LAK on r2SCAN geometries run on amorphous mixed oxide of indium, gallium and zinc in the atomic proportions 2:2:1, In atom (bonded to 5 O; 2.63 Å from the defect) at interstitial H (charge -1; as a hydroxyl; nearest metals In at 2.6 Å, In at 2.6 Å, In at 2.8 Å, Zn at 3.1 Å and In at 3.2 Å) (remark: such values missed their lab check, which had only other elements; a learned potential made the glass; metals trap two of the electrons, and in HSE06 such forms are almost never as stable as charge +1; includes a lasting rearrangement of the glass) finished: QCC C_Q for In-115 = -144 MHz
ωB97M-V//ωB97X-D3(BJ) run on gaseous Rh(acac)(C2H4)2, name: (acetylacetonato)bis(ethylene)rhodium finished: ΔE_relax (cation, neutral geometry → cation geometry) = -0.30 eV
HSE06 on r2SCAN geometries run on amorphous InGaZnO4 of low density (4.75 g/cm³), Zn atom (bonded to 4 O at 1.92 to 2.15 Å), defect-free, quenched sample 6 (remark: such values missed their lab check; a learned potential made the glass) finished: electric quadrupole interaction constant C_Q(⁶⁷Zn) = 27.7 MHz
r2SCAN on r2SCAN+rVV10 geometries run on freestanding Hf₀.₅Zr₀.₅O₂ membrane with (101) faces and 6 cation layers, derived from the tetragonal P42/nmc polymorph, indexed on a 3.6 × 3.6 × 5.2 Å cell, Hf and Zr in alternate planes, bare, doped with 2 La for Hf and 1 O vacancy per 45 Å² cell, dopants in the second cation layer (remark: the same calculation in r2SCAN+rVV10 missed its lab check; the doped film is only metastable; includes the doped film's leaving its phase with the dopants in the middle) finished: energy of segregation from the slab's innermost layers (negative when energetically favourable) = 0.019 eV per La
r2SCAN run on W-doped antipolar o-Hf₀.₅Zr₀.₅O₂ (Pbca) with 12.5% W and 6.25% compensating vacancies, both as fractions of the cation sites, zero stress, one Zr₁₄Hf₁₂W₄O₆₄ special quasirandom structure (SQS) (remark: not checked against measurements; the polar phase is strongly distorted) finished: relative energy with respect to the ferroelectric Pca2_1 phase = 24.5 meV per formula unit
rev-vdW-DF2//r2SCAN+rVV10 run on Cu(111) (clean surface), bis(ethylcyclopentadienyl)ruthenium adsorbed on a full inhibitor layer of 2,2,6,6-tetramethyl-3,5-heptanedione (enol) (bound by Hthd → C11H19O2* + ½ H2; 1.3 per nm²), slab cell with a surface area of 1.48 nm² (remark: not checked against measurements; the inhibitors move aside, over an unknown barrier) finished: ΔE_ads for the molecularly adsorbed state (negative = stable) = -0.66 eV
r2SCAN on HSE06 geometries run on monoclinic ordered Hf₀.₅Zr₀.₅O₂ (space group Pc), hafnium vacancy (V_Hf), polar orthorhombic phase, Hf and Zr in alternate (001) planes, charge -1, spin 1/2, about C1 symmetry, nucleus: O with 1 O at 1.32 Å, 1 Hf at 2.26 Å and 1 Zr at 2.42 Å, 1.32 Å from the atom with the most spin (remark: the state is in doubt) finished: ¹⁷O quadrupolar coupling constant CQ = -14.2 MHz, N↑ − N↓ in the atom's Voronoi cell = 0.332 electrons
HSE06 run on GeSi3 (space group P-4m2), Mg on Ge's site, an ordered alloy (remark: a charge may not be stable; this method missed its lab check) finished: lowest stable charge state = -2 e
r2SCAN+rVV10 run on bare Ru(0001), inhibitor layer of butylphosphonic acid (bound by BuPO3H2 → PC4H10O3* + ½ H2), 1.57 nm² cell (remark: this method missed its lab check on layers' densities and losses) finished: saturation packing density, limited by available sites or by a loss of over 1.7 eV in energy gain relative to the first molecule = 5.7 molecules per nm²
rev-vdW-DF2 run on elementary step CH₂CHCHCO* + * → CHCHCHCO* + H* on Rh(211) (remark: this method missed its lab check) finished: Ea from the adsorbed reactant = 0.58 eV, ETS − E(gas-phase reactant) = -2.59 eV
RPBE run on cubic elemental tantalum (space group Im3̄m), impurity-diffusion jump of one ruthenium atom into a neighboring tantalum vacancy, 2.86 Å hop along (0.5, 0.5, 0.5) in fractional coordinates (remark: not checked against measurements) finished: migration energy Em = 1.25 eV
transition-state theory on r2SCAN+rVV10 run on amorphous Si₃N₄ film surface with NH₂ and NH site densities of 4.3 and 4.3 nm⁻², respectively, reaction [C2H3O2]* + Ru(PhEt)(Et-chd) → [C2H3O2]Ru(PhEt)* + Et-chd (Ru(PhEt)(Et-chd) = (1-ethyl-1,4-cyclohexadiene)(ethylbenzene)ruthenium) at a full inhibitor layer of acetic acid (bound by AcOH + NH2* → C2H3O2* + NH3; 4.3 per nm²), at a gas pressure of 10 Pa, in a 1.16 nm² simulation cell (remark: not checked against measurements; crowded by its periodic images; from a constrained structure, not a true saddle; its edge-sharing tetrahedra may be unusually reactive; one patch of a glass that a learned potential made; the products lie above the transition state; the slab has a lower form; with estimated vibrations) finished: Arrhenius activation energy for reaction from the adsorbed state (250 °C) = 2.61 eV, log10 of the forward prefactor in s⁻¹ at 250 °C, with the adsorbed state as the initial state = 15.5, common logarithm of the forward reaction rate coefficient (per second, from the adsorbed state) at 250 °C = -9.6
HSE06 on r2SCAN+rVV10 geometries run on the 180° domain wall on (010) in polar orthorhombic (Pca21) ZrO2, with the tetragonal pattern kept and the polar layers shifted by half a cell, at +1% biaxial strain across the polar axis (remark: not checked against measurements) finished: calculated band gap (of a single domain, on the supercell's k-mesh) = 5.5 eV, calculated band gap (with the walls, on the supercell's k-mesh) = 5.5 eV, VBM shift relative to a single domain = 0.03 eV, ΔE_CBM (vs. single domain) = 0.03 eV
r2SCAN run on F-doped Σ11 (332)[11̄0] symmetric tilt grain boundary in bcc Mo, areal solute density 1/0.93 nm⁻² (remark: this method missed its lab check) finished: impurity segregation energy from substitutional solution in bulk molybdenum, energetically most favourable site (negative if bound) = -2.44 eV
rev-vdW-DF2 run on a parallel bilayer of WS2 in AbA BcB stacking, under a vertical pressure of 8 GPa, sites lettered from the bottom, anions in capitals (remark: not checked against measurements) finished: calculated band gap = 0.9 eV
HSE06 ΔSCF on r2SCAN+rVV10 geometries run on bare Si(100), with buckled dimers (p(2×2)), C atom (in C2H5S; bonded to 2 H, C and S) of reacted EtSH (split into C2H5S (on Si) and H (on Si)), coverage 0.85 per nm² (remark: not checked against measurements; other products may be lower) finished: core-level C 1s binding-energy shift (relative to C bonded to 2 H, C and S in gaseous EtSH) = -1.36 eV
scalar-relativistic r2SCAN run on pair of neutral Ga and Rb atoms in vacuum, lowest-energy spin-unrestricted solution found finished: expectation value of S² at a separation of 0.25 Å = 2.00, expectation value of S² at a separation of 0.3 Å = 0.00, expectation value of S² at a separation of 0.35 Å = 0.00, expectation value of S² at a separation of 0.4 Å = 0.00, expectation value of S² at a separation of 0.45 Å = 0.00, expectation value of S² at a separation of 0.5 Å = 0.00
HSE06 run on quartz (silicon(IV) oxide) (space group P3₂21), substitutional palladium on the silicon site (Pd_Si), energetically preferred configuration in each charge state (remark: the supercell may bias an open shell's anisotropy; not checked against measurements) finished: lowest principal value of the force dipole tensor at defect charge q = +1, Fermi level at the top of the valence band (positive when it dilates the crystal) = -6.3 eV, middle eigenvalue of the elastic dipole tensor, charge state +1, EF at the valence band maximum (positive for lattice expansion) = 0.1 eV, largest principal elastic dipole component, q = +1, Fermi level referenced to and set at the VBM (positive sign for lattice dilation) = 5.1 eV
ωB97X-D3(BJ) run on gaseous RuCl2(NH2), name: amidodichlororuthenium finished: Hirshfeld atomic charge of Ru = 0.47 e, Hirshfeld charge on each Cl atom = -0.25 e, Hirshfeld charge of the amido ligand = 0.02 e, Hirshfeld spin population on the Ru atom = 0.98, Hirshfeld spin population per Cl atom = 0.01, Hirshfeld ρ_spin(NH2) = -0.01
r2SCAN run on amorphous mixed oxide of indium, gallium and zinc in the atomic proportions 10:1:1, Zn atom (bonded to 5 O at 1.99 to 2.09 Å), no defects, quench #4 (remark: such values missed their lab check; a learned potential made the glass) finished: electric quadrupole interaction constant C_Q(⁶⁷Zn) = 20.4 MHz, quadrupolar asymmetry parameter ηQ = 0.61
DD-RSH-CAM run on diamond-cubic germanium, nitrogen interstitial (Nᵢ) (remark: a further charge may be stable; a lower state may be missing; this method missed its lab check) finished: highest thermodynamically stable charge state = 0.00 e, lowest stable charge state = -1 e
HSE06 (relaxed in HSE06) run on oxygen vacancy in 1:3:6 amorphous In-Ga-Zn oxide (In:Ga:Zn cation ratio), averaged over samples (remark: a learned potential made the glass; not checked against measurements; the RPA puts such levels lower in energy) finished: depth of the thermodynamic transition level ε(+2/0) below the CBM, using the most stable site for each charge = 0.08 eV
ωB97X-D3(BJ) run on product complex (PC) for the ligand exchange Ga(CH₃)₃(g) + BH₃(g) → GaH(CH₃)₂(g) + BH₂CH₃(g), calculated as a singlet finished: S − S(separated reactants) at 298 K and 1 bar = -152.9 J/(mol K), length of the additional Ga-B bond between the two reactants = 2.22 Å, order of the additional gallium-boron bond between the two reacting species from Mayer analysis = 0.32, length of the additional Ga-H bond between the two reactants = 1.78 Å, order of the additional gallium-hydrogen bond between the two reacting species from Mayer analysis = 0.42, q_Hirshfeld (first reactant fragment) = 0.17 e
optB88-vdW//rev-vdW-DF2 run on the reaction Mo(NH2)I2* + H* → Mo(NH2)I* + HI* on Mo/N-terminated β-Mo2N(001) (remark: this method puts whole depositions too far uphill; the program warned about an electronic state) finished: ΔE of reaction with adsorbates at infinite separation = 1.82 eV